DFT results

* Ca2C (Fm-3m, #225): revM06 volume 20.8 Å³ per atom
* Ti4CN3 (P2/m, #10): r²SCAN+SOC volume 9.7 Å³ per atom
* AgAuSb (P4/nmm, #129): PET-MAD-S 1.6 (machine-learned potential) volume 21.6 Å³ per atom
* SrAgSi (P63/mmc): optB86b-vdW volume 24.9 Å³ per atom